{"formula": "tetragonal Mn₃Co", "sg": "I4/mmm, no. 139", "xc": "MACE-MPA-0 (machine-learned potential)", "heat of formation [eV per atom]": -0.06}
{"formula": "trigonal BaZrPd₂Sb₂", "sg": "P3̄m1, no. 164", "xc": "PET-OMAD-S (machine-learned potential)", "heat of formation [eV per atom]": -0.92}
{"formula": "tetragonal BaZnAlSi₂", "sg": "I4̄m2, no. 119", "xc": "DFT (r2SCAN)", "heat of formation [eV per atom]": -0.29}
{"formula": "triclinic Hf₂Nb₂Se₃STe₄", "sg": "P1, no. 1", "xc": "HSE06+D3(BJ)", "remark": "doubtful: it includes the strain energy of another functional's geometry", "heat of formation [eV per atom]": -0.95}
{"formula": "orthorhombic BaS₃", "sg": "Aea2, no. 41", "xc": "PET-MAD-S 1.6+D3(BJ) (machine-learned potential)", "heat of formation [eV per atom]": -1.39}
{"formula": "tetragonal ordered CoGa₀.₂Al₀.₈", "sg": "P4/mmm, no. 123", "xc": "SevenNet-l3i5 (machine-learned potential)", "heat of formation [eV per atom]": -0.58}
{"formula": "monoclinic WCl₄", "sg": "C2/m, no. 12", "measured": "formation enthalpy = -443 kJ/mol (298 K)", "xc": "DFT-LDA", "remark": "doubtful: it includes the strain energy of another functional's geometry", "heat of formation [eV per atom]": -1.11}
{"formula": "tetragonal Mg₂ZnO₃", "sg": "P4/nmm, no. 129", "xc": "PBEsol+D3(BJ)", "remark": "doubtful: it includes the strain energy of another functional's geometry", "heat of formation [eV per atom]": -2.49}